Relaxed structures from a DFT study of an adatom of Ti on free-standing monolayer SnSe (puckered)

They can include metastable forms and reference structures, such as a clean host or a free molecule. Learned potentials proposed many of the starting structures, and made any amorphous part.

A slab (Se50Sn50Ti, net moment 2 μB), relaxed in HSE06:
101
Lattice="20.9809 0 0 0 22.5508 0 0 0 19" pbc="T T F"
Se 19.063 20.968 6.824
Sn 8.402 9 8.605
Sn 12.518 9.016 8.597
Sn 16.757 13.45 8.646
Sn 12.599 13.491 8.562
Sn 8.39 13.64 8.618
Sn 17.381 22.186 8.553
Sn 16.785 9.01 8.687
Sn 4.186 9.085 8.707
Se 10.523 11.622 8.678
Se 14.663 11.565 8.749
Sn 4.223 13.579 8.675
Sn 12.662 18.146 8.712
Sn 16.845 18.102 8.732
Ti 20.437 20.708 8.745
Sn 8.443 4.428 8.76
Sn 12.596 4.437 8.755
Se 6.241 7.056 8.839
Se 10.442 7.111 8.803
Se 14.715 7.077 8.841
Sn 0.021 9.091 8.759
Se 6.315 11.723 8.753
Sn 20.974 13.557 8.807
Se 10.542 16.249 8.846
Sn 8.387 18.068 8.756
Sn 12.724 22.531 8.782
Sn 4.383 4.691 8.885
Sn 16.591 4.691 8.881
Se 18.89 11.623 8.879
Se 2.111 11.657 8.904
Se 6.283 16.201 8.89
Se 14.778 16.252 8.854
Se 14.889 20.646 8.862
Sn 8.363 22.518 8.894
Se 10.51 2.53 8.979
Se 14.714 2.653 9.05
Sn 20.926 4.704 8.975
Se 2.124 7.202 8.976
Se 18.921 7.16 8.982
Sn 4.105 18.167 9.005
Se 10.536 20.709 8.976
Sn 4.044 0.005 9.131
Se 6.259 2.628 9.056
Se 18.851 16.042 9.052
Se 1.926 16.276 9.069
Se 1.937 2.571 9.215
Se 6.175 20.698 9.184
Se 18.918 2.749 9.322
Sn 20.78 17.881 9.388
Se 1.891 20.59 9.509
Sn 20.854 0.87 9.56
Sn 18.648 20.842 11.038
Se 8.364 9.438 11.233
Se 12.547 9.361 11.231
Se 12.634 13.888 11.231
Se 16.748 9.402 11.335
Se 16.656 13.717 11.297
Se 8.518 13.84 11.265
Se 4.252 13.859 11.316
Se 8.43 4.912 11.396
Se 12.541 4.966 11.394
Se 0.02 9.454 11.42
Se 4.275 9.479 11.351
Sn 10.425 11.347 11.366
Sn 14.644 11.291 11.445
Sn 6.296 11.454 11.443
Se 8.454 18.378 11.436
Se 12.703 18.45 11.386
Se 17.066 18.615 11.383
Se 12.673 0.318 11.455
Se 8.415 0.373 11.545
Se 4.241 4.997 11.517
Se 16.719 5.04 11.524
Sn 6.401 6.847 11.541
Sn 10.488 6.852 11.502
Sn 14.55 6.912 11.548
Se 20.932 13.82 11.493
Sn 14.697 15.728 11.49
Sn 10.507 15.768 11.49
Sn 14.818 20.361 11.538
Sn 10.543 2.194 11.65
Se 0.048 5.11 11.61
Sn 18.849 11.313 11.555
Sn 2.154 11.356 11.572
Sn 6.197 15.896 11.571
Se 4.304 18.156 11.648
Sn 10.569 20.268 11.631
Se 4.182 0.518 11.74
Sn 6.344 2.293 11.749
Sn 14.701 2.258 11.738
Sn 18.851 6.941 11.669
Sn 2.13 6.977 11.663
Sn 18.802 15.673 11.744
Sn 2.024 15.815 11.772
Sn 6.273 20.114 11.816
Se 16.85 0.546 11.978
Sn 2.267 2.581 11.951
Se 20.886 17.768 11.996
Sn 0.601 20.535 11.986
Sn 18.603 2.608 12.087
Se 20.946 0.956 12.176

A slab (Se50Sn50Ti, charge -2, net moment 2 μB), relaxed in HSE06:
101
Lattice="20.9809 0 0 0 22.5508 0 0 0 19" pbc="T T F"
Se 18.495 20.329 7.29
Sn 16.921 18.114 7.945
Sn 16.907 22.455 8.032
Sn 12.605 0.014 8.129
Sn 12.498 4.582 8.132
Sn 16.806 9.029 8.138
Sn 8.392 9.171 8.135
Sn 12.394 9.224 8.067
Sn 8.318 13.616 8.138
Sn 12.67 13.643 8.128
Sn 12.592 17.966 8.096
Sn 8.342 0.016 8.247
Sn 8.355 4.537 8.183
Sn 16.574 4.787 8.212
Se 14.797 7.044 8.234
Sn 4.211 9.077 8.225
Se 10.547 11.442 8.221
Se 14.725 11.706 8.236
Sn 4.199 13.57 8.229
Sn 16.796 13.561 8.159
Se 14.511 15.953 8.218
Sn 8.376 17.98 8.194
Se 14.615 2.787 8.297
Sn 4.24 4.654 8.289
Se 10.438 7.233 8.257
Sn 0.029 9.112 8.256
Se 6.27 11.68 8.278
Sn 0.009 13.579 8.287
Se 10.47 16.163 8.324
Se 10.48 20.717 8.31
Se 14.712 20.715 8.287
Se 10.437 2.643 8.356
Se 6.274 2.677 8.439
Sn 0.05 4.649 8.384
Se 6.262 7.192 8.374
Se 18.927 7.221 8.399
Se 2.093 11.683 8.431
Se 18.909 11.666 8.365
Se 6.472 15.944 8.365
Sn 4.1 18.093 8.356
Sn 4.113 22.519 8.383
Se 2.107 7.201 8.467
Se 18.941 16.148 8.483
Ti 20.733 20.628 8.474
Se 6.226 20.703 8.51
Se 2.137 2.805 8.588
Se 2.026 16.198 8.617
Se 19.012 2.701 8.715
Se 2.326 20.357 8.656
Sn 20.923 17.879 8.975
Sn 20.742 0.69 9.099
Se 16.747 18.292 10.607
Se 12.694 9.325 10.71
Se 12.606 18.408 10.746
Se 12.597 0.402 10.781
Se 16.76 0.451 10.766
Se 8.422 4.983 10.824
Se 12.526 5.001 10.779
Se 8.365 9.448 10.793
Se 16.767 9.436 10.788
Se 8.565 13.684 10.786
Se 12.578 13.833 10.796
Se 16.721 13.883 10.805
Se 8.448 18.436 10.846
Se 8.413 0.389 10.899
Sn 14.675 2.281 10.949
Se 16.764 4.993 10.865
Sn 10.466 6.911 10.931
Sn 14.551 6.939 10.921
Se -0.001 9.468 10.917
Se 4.209 9.483 10.876
Sn 14.656 11.312 10.907
Sn 10.463 11.416 10.892
Se 4.316 13.819 10.859
Sn 14.786 15.985 10.874
Sn 14.817 20.201 10.938
Se 4.184 0.508 11.012
Sn 10.511 2.268 11.012
Se 4.258 5.026 10.957
Se 0.013 5.066 11.031
Sn 6.402 6.932 11.028
Sn 18.847 11.334 11.026
Sn 6.293 11.412 10.978
Se 20.926 13.887 10.96
Sn 10.54 15.658 10.988
Sn 6.239 15.845 11.042
Se 4.425 18.073 10.987
Sn 10.547 20.309 10.961
Sn 6.326 2.29 11.097
Sn 2.134 6.913 11.138
Sn 18.839 6.889 11.068
Sn 2.118 11.352 11.089
Sn 6.285 20.156 11.149
Sn 19.577 21.097 11.066
Sn 18.782 15.763 11.175
Sn 2.331 2.613 11.263
Sn 2.045 15.787 11.339
Sn 1.466 20.33 11.307
Sn 18.52 2.539 11.377
Se 0.123 17.826 11.596
Se 20.946 0.995 11.71

A slab (Se50Sn50Ti, charge -2, net moment 2 μB), relaxed in HSE06:
101
Lattice="20.9809 0 0 0 22.5508 0 0 0 19" pbc="T T F"
Se 18.688 20.081 7.066
Sn 16.97 18.112 8.199
Sn 12.534 4.555 8.532
Sn 16.832 9.012 8.525
Sn 8.353 9.139 8.498
Sn 12.383 9.23 8.461
Sn 16.806 13.503 8.506
Sn 12.677 13.609 8.495
Sn 8.328 13.732 8.547
Sn 12.748 18.037 8.543
Sn 17.572 22.132 8.507
Sn 8.415 4.471 8.59
Se 14.796 7.072 8.646
Se 10.399 7.252 8.64
Sn 0.073 9.105 8.631
Sn 4.244 9.09 8.599
Se 10.583 11.518 8.61
Se 14.708 11.647 8.592
Sn 4.209 13.628 8.602
Se 14.624 15.963 8.609
Sn 8.451 18.046 8.615
Sn 12.818 22.539 8.588
Sn 4.266 4.555 8.701
Sn 16.565 4.791 8.667
Se 6.284 7.16 8.745
Se 18.954 11.635 8.718
Se 6.308 11.781 8.665
Sn 0.025 13.574 8.651
Se 10.578 16.235 8.731
Ti 20.59 20.605 8.667
Se 10.608 20.7 8.743
Se 14.961 20.713 8.712
Sn 8.442 22.516 8.679
Se 6.315 2.615 8.849
Se 10.503 2.59 8.779
Se 14.634 2.797 8.798
Sn 0.071 4.664 8.788
Se 2.18 7.207 8.832
Se 18.971 7.2 8.796
Se 2.141 11.693 8.795
Se 6.47 16.058 8.76
Se 18.928 16.074 8.796
Sn 4.045 18.187 8.813
Sn 4.137 22.509 8.811
Se 6.267 20.684 8.934
Se 2.103 2.684 9.004
Se 2.023 16.243 9.007
Se 19.001 2.785 9.085
Se 2.187 20.455 9.09
Sn 20.7 0.741 9.309
Sn 20.859 17.873 9.306
Se 17.18 18.571 10.838
Se 12.662 9.329 11.106
Se 12.691 0.344 11.242
Se 8.44 4.943 11.222
Se 12.496 5.075 11.168
Se 16.8 9.425 11.17
Se 4.266 9.516 11.244
Se 8.347 9.495 11.15
Se 16.728 13.739 11.151
Se 8.613 13.782 11.193
Se 4.309 13.879 11.237
Se 12.652 13.878 11.191
Sn 14.735 15.756 11.25
Se 12.796 18.429 11.198
Sn 19.02 20.867 11.183
Se 8.473 0.352 11.329
Se 4.281 4.969 11.341
Se 16.786 5.025 11.325
Sn 10.442 6.934 11.317
Sn 14.516 6.99 11.329
Se 0.061 9.459 11.288
Sn 14.693 11.303 11.273
Sn 10.407 11.397 11.27
Se 20.919 13.878 11.322
Se 8.517 18.425 11.273
Sn 15.044 20.274 11.331
Se 4.217 0.461 11.44
Sn 10.585 2.195 11.434
Se 0.091 5.092 11.426
Sn 6.4 6.852 11.404
Sn 18.884 11.337 11.385
Sn 6.288 11.481 11.356
Sn 10.579 15.761 11.38
Sn 6.23 15.921 11.435
Se 4.4 18.148 11.438
Sn 10.688 20.286 11.39
Se 16.725 0.701 11.507
Sn 6.359 2.244 11.516
Sn 14.649 2.389 11.494
Sn 2.186 6.929 11.506
Sn 18.89 6.908 11.47
Sn 2.154 11.372 11.451
Sn 18.762 15.801 11.504
Sn 6.339 20.157 11.573
Sn 1.002 20.476 11.634
Sn 2.284 2.506 11.697
Sn 2.007 15.796 11.71
Sn 18.554 2.647 11.807
Se 20.965 0.87 11.884
Se 20.966 17.759 11.934

A slab (Se50Sn50Ti, charge -2), relaxed in HSE06:
101
Lattice="20.9809 0 0 0 22.5508 0 0 0 19" pbc="T T F"
Se 19.827 20.812 6.765
Sn 17.939 21.418 8.575
Sn 8.303 9.16 8.833
Sn 12.392 9.185 8.831
Sn 12.591 13.543 8.834
Ti 20.949 20.601 8.808
Sn 12.485 4.535 8.932
Sn 16.789 8.979 8.897
Sn 4.162 9.111 8.938
Se 10.62 11.538 8.928
Sn 16.739 13.558 8.937
Sn 8.297 13.728 8.937
Sn 8.364 4.498 8.99
Sn 16.503 4.68 9.038
Se 14.793 6.993 9.007
Se 10.367 7.27 9.004
Sn 20.956 9.082 8.986
Se 14.697 11.667 8.997
Se 6.216 11.759 9.022
Sn 4.135 13.62 8.985
Sn 20.938 13.584 9.048
Sn 8.409 17.977 9.024
Sn 12.68 18.273 9.025
Sn 8.342 0.027 9.127
Sn 0.008 4.587 9.11
Sn 4.208 4.635 9.072
Se 6.25 7.229 9.088
Se 18.854 11.689 9.11
Se 10.447 16.158 9.138
Se 14.725 16.325 9.079
Sn 12.612 22.477 9.077
Sn 4.207 0.09 9.24
Se 10.424 2.609 9.212
Se 14.544 2.754 9.204
Se 2.079 7.209 9.165
Se 18.9 7.175 9.174
Se 2.036 11.703 9.161
Se 6.402 15.989 9.183
Sn 4.099 18.049 9.18
Sn 16.803 18.199 9.206
Se 14.554 20.507 9.233
Se 10.42 20.695 9.241
Se 19.02 2.551 9.296
Se 6.238 2.654 9.276
Se 1.993 16.232 9.339
Se 18.841 16.203 9.312
Se 2.114 2.77 9.427
Se 6.217 20.732 9.351
Se 2.339 20.439 9.478
Sn 20.795 0.65 9.64
Sn 20.817 17.937 9.633
Sn 19.219 20.628 11.078
Se 12.691 9.283 11.47
Se 16.749 9.434 11.541
Se 8.35 9.561 11.47
Se 12.589 13.881 11.47
Se 8.37 5.006 11.605
Se 12.438 5.085 11.567
Se 4.175 9.481 11.586
Se 20.938 9.468 11.644
Sn 10.413 11.478 11.622
Se 8.531 13.67 11.59
Se 4.217 13.873 11.633
Se 16.674 13.87 11.579
Se 12.541 0.359 11.723
Se 16.789 4.889 11.688
Se 0.02 5.051 11.749
Se 4.259 5.114 11.701
Sn 10.4 6.959 11.69
Sn 14.487 6.953 11.693
Sn 14.652 11.304 11.673
Sn 6.251 11.462 11.702
Se 20.906 13.873 11.719
Se 8.388 18.399 11.691
Se 12.522 18.381 11.73
Se 8.367 0.425 11.783
Se 16.641 0.578 11.8
Sn 18.839 6.818 11.845
Sn 2.098 6.954 11.843
Sn 6.345 6.964 11.766
Sn 2.074 11.34 11.819
Sn 18.809 11.333 11.773
Sn 10.541 15.701 11.759
Sn 14.748 15.976 11.759
Se 4.366 18.095 11.821
Se 16.667 18.248 11.84
Se 4.187 0.516 11.873
Sn 10.496 2.258 11.877
Sn 14.631 2.303 11.912
Sn 6.172 15.858 11.863
Sn 10.479 20.282 11.898
Sn 14.713 20.264 11.884
Sn 6.299 2.326 11.958
Sn 18.482 2.483 12.042
Sn 1.982 15.813 12.038
Sn 18.786 15.752 12.009
Sn 6.261 20.151 11.981
Sn 1.077 20.584 11.982
Sn 2.257 2.58 12.128
Se 0.113 0.878 12.235
Se 20.939 17.856 12.229

A slab (Se50Sn50Ti, charge +2, net moment 2 μB), relaxed in rev-vdW-DF2:
101
Lattice="21.3365 0 0 0 21.9672 0 0 0 19" pbc="T T F"
Sn 8.536 0.079 7.745
Sn 4.299 4.491 7.7
Sn 8.536 4.466 7.7
Sn 12.771 4.492 7.703
Sn 0.063 4.575 7.671
Sn 17.007 4.574 7.671
Sn 0.004 8.917 7.658
Sn 4.304 8.904 7.677
Sn 8.535 8.893 7.659
Sn 12.767 8.903 7.677
Sn 17.066 8.917 7.659
Sn 0.006 13.28 7.69
Sn 4.257 13.284 7.691
Sn 8.536 13.288 7.704
Sn 12.813 13.284 7.692
Sn 17.065 13.279 7.691
Sn 0.01 17.655 7.749
Sn 4.286 17.669 7.744
Sn 8.535 17.669 7.728
Sn 12.786 17.671 7.746
Sn 17.059 17.653 7.748
Sn 4.271 0.102 7.783
Sn 12.8 0.102 7.784
Se 19.203 2.642 7.816
Se 2.134 6.947 7.82
Se 6.414 6.95 7.838
Se 10.656 6.949 7.838
Se 14.936 6.947 7.822
Se 19.203 6.975 7.831
Se 2.14 11.34 7.839
Se 6.378 11.323 7.824
Se 10.693 11.324 7.827
Se 14.93 11.339 7.839
Se 19.203 11.343 7.831
Se 6.398 2.538 7.897
Se 10.672 2.539 7.898
Se 2.128 2.572 7.945
Se 14.942 2.572 7.946
Se 2.141 15.731 7.884
Se 6.422 15.71 7.866
Se 10.649 15.71 7.865
Se 14.929 15.731 7.887
Se 19.203 15.733 7.896
Se 6.392 20.124 7.917
Se 10.678 20.124 7.919
Se 19.203 20.089 7.895
Sn 0.002 0.116 7.973
Sn 17.069 0.12 7.982
Se 2.12 20.128 7.964
Se 14.95 20.13 7.967
Sn 19.203 3.003 10.448
Se 4.295 4.813 10.422
Se 8.535 4.758 10.417
Se 12.775 4.812 10.425
Se 17.12 4.796 10.425
Se 21.287 4.794 10.425
Se 4.249 9.118 10.414
Se 12.821 9.118 10.415
Se 0.006 9.159 10.385
Se 8.535 9.162 10.392
Se 17.065 9.159 10.387
Se 0.014 13.505 10.419
Se 4.276 13.515 10.426
Se 8.535 13.476 10.432
Se 12.795 13.515 10.427
Se 17.057 13.505 10.42
Se 8.535 0.348 10.469
Se 4.27 0.388 10.505
Se 12.8 0.389 10.507
Sn 2.276 6.878 10.525
Sn 14.794 6.877 10.527
Sn 19.204 6.908 10.547
Sn 6.435 11.118 10.534
Sn 10.636 11.117 10.537
Sn 19.204 11.118 10.548
Se 4.317 17.875 10.465
Se 8.535 17.907 10.457
Se 12.753 17.875 10.467
Se 17.072 17.899 10.506
Se 21.334 17.899 10.506
Sn 19.203 19.583 10.533
Sn 6.44 2.295 10.618
Sn 10.629 2.295 10.619
Sn 6.464 6.732 10.558
Sn 10.606 6.732 10.557
Sn 2.137 11.114 10.554
Sn 14.934 11.114 10.554
Sn 2.167 15.419 10.592
Sn 14.903 15.418 10.594
Sn 19.204 15.408 10.606
Sn 6.403 15.469 10.583
Sn 10.668 15.47 10.582
Sn 6.424 19.845 10.63
Sn 10.645 19.844 10.631
Se 0.253 0.326 10.723
Se 16.817 0.326 10.733
Sn 2.317 2.488 10.662
Sn 14.752 2.488 10.663
Sn 2.213 19.84 10.674
Sn 14.858 19.839 10.676
Ti 19.204 0.337 11.342

A slab (Se50Sn50Ti, charge +1, net moment 1 μB), relaxed in rev-vdW-DF2:
101
Lattice="21.3365 0 0 0 21.9672 0 0 0 19" pbc="T T F"
Se 2.563 20.11 7.28
Sn 4.336 0.168 8.331
Sn 4.22 17.676 8.376
Ti 0.492 20.058 8.399
Sn 8.545 0.063 8.524
Sn 8.533 17.627 8.516
Sn 12.811 0.079 8.602
Sn 8.587 4.495 8.604
Sn 12.793 4.473 8.643
Sn 4.298 13.212 8.649
Sn 8.514 13.312 8.604
Sn 12.811 13.274 8.636
Se 6.429 15.671 8.636
Sn 12.823 17.659 8.595
Se 6.366 20.125 8.6
Sn 17.075 0.194 8.674
Se 10.689 2.527 8.736
Se 6.434 2.618 8.671
Sn 16.991 4.613 8.738
Sn 0.007 4.687 8.741
Sn 4.42 4.668 8.681
Sn 4.273 8.917 8.682
Sn 8.605 8.904 8.653
Sn 12.794 8.907 8.664
Sn 17.059 8.914 8.715
Sn 21.329 8.919 8.724
Se 10.683 11.31 8.75
Sn 21.333 13.225 8.707
Sn 17.069 13.25 8.696
Se 10.688 15.72 8.706
Sn 17.102 17.677 8.656
Se 10.678 20.113 8.678
Se 14.966 2.55 8.796
Se 6.401 6.931 8.768
Se 10.697 6.95 8.782
Se 14.964 6.915 8.807
Se 2.131 6.965 8.839
Se 2.139 11.294 8.82
Se 6.416 11.311 8.763
Se 14.938 11.325 8.802
Se 2.126 15.623 8.843
Se 14.957 15.728 8.764
Se 19.221 15.686 8.839
Se 14.998 20.142 8.758
Se 19.278 20.097 8.763
Se 19.269 2.562 8.883
Se 2.099 2.652 8.896
Se 19.191 6.958 8.875
Se 19.192 11.305 8.861
Sn 0.102 0.769 9.064
Sn 0.076 17.375 9.068
Se 4.086 18.023 11.046
Se 4.175 0.277 11.08
Sn 1.786 19.93 11.117
Se 8.498 0.311 11.237
Se 8.483 17.928 11.221
Se 12.794 0.319 11.32
Se 8.542 4.708 11.325
Se 12.77 13.545 11.346
Se 8.511 13.57 11.316
Se 12.798 17.935 11.305
Sn 6.237 19.848 11.323
Se 17.096 0.351 11.387
Sn 6.342 2.198 11.367
Sn 10.62 2.241 11.447
Se 12.788 4.711 11.359
Se 4.313 4.768 11.39
Se 17.052 4.754 11.442
Se 0.008 9.137 11.444
Se 4.303 9.135 11.394
Se 8.552 9.123 11.36
Se 12.802 9.126 11.377
Se 17.044 9.14 11.431
Se 0.023 13.52 11.425
Se 4.316 13.494 11.358
Se 17.03 13.507 11.405
Sn 6.383 15.544 11.353
Sn 10.63 15.515 11.432
Se 17.093 17.932 11.373
Sn 10.615 19.846 11.394
Sn 14.898 2.262 11.511
Se 0.01 4.784 11.457
Sn 6.467 6.695 11.5
Sn 10.66 6.652 11.5
Sn 14.871 6.692 11.528
Sn 2.159 11.074 11.542
Sn 6.428 11.082 11.493
Sn 10.675 11.098 11.465
Sn 14.921 11.092 11.526
Sn 14.899 15.478 11.479
Sn 19.217 19.829 11.508
Sn 14.919 19.876 11.471
Sn 2.272 2.357 11.634
Sn 19.117 2.413 11.641
Sn 2.162 6.719 11.558
Sn 19.2 6.722 11.593
Sn 19.187 11.064 11.578
Sn 2.214 15.419 11.589
Sn 19.177 15.41 11.586
Se 0.003 0.539 11.711
Se 21.283 17.773 11.72

A slab (Se50Sn50Ti, net moment 2 μB), relaxed in r2SCAN+rVV10:
101
Lattice="20.8404 0 0 0 22.4615 0 0 0 19" pbc="T T F"
Sn 0.001 13.467 7.828
Sn 4.17 13.481 7.823
Sn 8.291 13.513 7.842
Sn 12.553 13.516 7.842
Sn 16.673 13.482 7.822
Sn 4.222 17.975 7.795
Sn 16.621 17.976 7.795
Ti -0.001 20.668 7.772
Sn 8.363 0.047 7.947
Sn 12.478 0.047 7.948
Sn 0.001 9.046 7.915
Sn 4.152 8.997 7.878
Sn 16.69 8.999 7.878
Sn 8.417 9.138 7.892
Sn 12.428 9.135 7.892
Sn 8.356 17.913 7.857
Sn 12.484 17.913 7.857
Se 2.5 20.41 7.89
Se 18.339 20.409 7.891
Sn 4.291 0.139 7.956
Sn 16.549 0.139 7.956
Sn 8.405 4.577 7.975
Sn 12.437 4.576 7.976
Sn 4.364 4.767 8.013
Sn 16.479 4.766 8.014
Se 10.419 11.393 8.028
Sn 0 4.67 8.076
Se 6.183 7.055 8.136
Se 14.657 7.058 8.137
Se 2.079 11.605 8.107
Se 6.221 11.622 8.06
Se 14.621 11.625 8.06
Se 18.763 11.606 8.108
Se 6.414 15.918 8.058
Se 14.425 15.916 8.058
Se 2.067 16.139 8.063
Se 10.42 16.079 8.119
Se 18.775 16.141 8.062
Se 6.301 2.758 8.235
Se 14.542 2.757 8.236
Se 2.06 7.154 8.225
Se 10.422 7.211 8.154
Se 18.781 7.154 8.225
Sn 0.001 17.848 8.195
Se 10.421 20.635 8.151
Se 6.273 20.663 8.182
Se 14.568 20.663 8.182
Se 10.421 2.657 8.263
Se 1.995 2.664 8.391
Se 18.844 2.667 8.392
Sn -0.001 0.822 8.591
Se 4.152 9.418 10.526
Se 8.243 9.371 10.542
Se 12.598 9.375 10.542
Se 16.689 9.419 10.526
Se 8.41 13.693 10.503
Se 12.429 13.691 10.503
Se 0.001 13.881 10.482
Se 4.178 13.868 10.471
Se 16.664 13.87 10.471
Se 4.289 18.128 10.454
Se 16.551 18.127 10.454
Se 8.353 18.333 10.52
Se 12.488 18.333 10.52
Sn 1.57 20.465 10.493
Sn 19.278 20.47 10.493
Se 8.336 0.398 10.619
Se 12.506 0.398 10.62
Se 4.158 0.473 10.631
Se 16.683 0.471 10.631
Se 8.376 4.996 10.632
Se 12.467 4.995 10.633
Se 0.001 9.432 10.575
Se 0 5.002 10.733
Se 4.177 4.967 10.667
Se 16.663 4.97 10.667
Sn 10.422 11.393 10.722
Sn 6.167 15.847 10.73
Sn 14.676 15.849 10.73
Sn 6.34 6.903 10.835
Sn 10.421 6.893 10.846
Sn 14.503 6.902 10.836
Sn 2.088 11.308 10.787
Sn 6.232 11.31 10.755
Sn 14.61 11.312 10.755
Sn 18.754 11.308 10.787
Sn 10.42 15.584 10.788
Sn 2.098 15.758 10.777
Sn 18.745 15.758 10.776
Se 0.002 18.032 10.844
Sn 6.211 20.106 10.823
Sn 14.63 20.105 10.823
Sn 10.42 20.204 10.808
Sn 10.421 2.247 10.921
Sn 6.279 2.285 10.895
Sn 14.563 2.285 10.896
Sn 2.11 6.87 10.911
Sn 18.732 6.871 10.911
Sn 2.288 2.538 11.097
Sn 18.552 2.535 11.099
Se -0.001 0.849 11.228

A slab (Se50Sn50Ti), relaxed in rev-vdW-DF2:
101
Lattice="21.3365 0 0 0 21.9672 0 0 0 19" pbc="T T F"
Se 1.349 20.027 6.8
Sn 8.538 4.406 9.045
Sn 8.337 17.734 9.032
Ti 0.736 20.074 8.964
Sn 8.425 21.931 9.011
Sn 12.817 0.052 9.071
Se 6.413 2.538 9.128
Sn 12.787 4.429 9.075
Sn 4.303 8.919 9.15
Sn 8.601 8.906 9.101
Sn 12.728 8.981 9.113
Sn 12.759 13.337 9.087
Sn 8.427 13.488 9.062
Se 6.412 15.638 9.149
Sn 12.84 17.638 9.072
Sn 17.178 17.719 9.148
Sn 3.623 18.135 9.137
Se 6.38 19.955 9.146
Se 10.696 20.09 9.137
Sn 3.409 21.78 9.059
Sn 17.215 0.123 9.171
Se 10.706 2.47 9.162
Se 14.984 2.538 9.227
Sn 4.457 4.618 9.151
Sn 16.962 4.633 9.19
Sn 21.328 4.718 9.224
Se 6.43 6.907 9.206
Se 14.992 6.903 9.212
Se 10.695 6.957 9.192
Sn 0.035 8.909 9.197
Sn 17.037 8.926 9.17
Se 6.427 11.344 9.214
Se 10.727 11.292 9.167
Se 15.023 11.273 9.213
Sn 0.023 13.214 9.212
Sn 4.313 13.246 9.161
Sn 17.077 13.248 9.163
Se 10.768 15.656 9.166
Se 15.028 15.734 9.217
Se 15.07 20.125 9.219
Se 19.33 2.549 9.322
Se 2.182 2.586 9.345
Se 19.265 6.894 9.292
Se 2.178 6.958 9.29
Se 2.168 11.272 9.301
Se 19.237 11.298 9.301
Se 19.316 15.723 9.309
Se 2.151 15.628 9.369
Se 19.426 20.058 9.35
Sn 0.16 0.749 9.474
Sn 0.141 17.407 9.549
Se 4.194 0.201 11.727
Se 8.529 0.285 11.723
Sn 2.188 19.875 11.684
Se 12.84 0.3 11.785
Sn 6.359 2.156 11.809
Se 8.572 4.678 11.768
Se 12.794 4.706 11.784
Se 8.569 9.119 11.804
Se 12.838 9.126 11.827
Se 8.571 13.548 11.795
Se 12.865 13.463 11.806
Sn 6.415 15.517 11.844
Se 8.581 17.847 11.759
Se 12.852 17.923 11.783
Se 4.223 17.95 11.813
Sn 10.67 19.819 11.843
Sn 6.356 19.851 11.847
Se 17.127 0.354 11.871
Sn 10.654 2.222 11.869
Sn 14.939 2.258 11.938
Se 0.082 4.745 11.929
Se 4.352 4.748 11.858
Se 17.063 4.758 11.893
Sn 10.666 6.647 11.9
Sn 6.498 6.679 11.936
Sn 14.869 6.708 11.931
Se 0.04 9.111 11.914
Se 4.354 9.116 11.86
Se 17.115 9.067 11.881
Sn 6.463 11.087 11.933
Sn 10.682 11.133 11.871
Sn 14.921 11.112 11.93
Se 0.054 13.476 11.933
Se 4.325 13.475 11.878
Se 17.086 13.504 11.862
Sn 10.669 15.516 11.87
Sn 14.958 15.458 11.919
Se 17.138 17.906 11.87
Sn 14.969 19.873 11.923
Sn 2.206 6.695 12.005
Sn 19.185 6.722 12.012
Sn 2.194 11.049 12.014
Sn 19.209 11.031 12.014
Se 0.009 0.519 12.131
Sn 2.226 2.33 12.116
Sn 19.17 2.407 12.083
Sn 2.194 15.378 12.111
Sn 19.247 15.447 12.06
Sn 19.279 19.791 12.066
Se 21.321 17.753 12.2
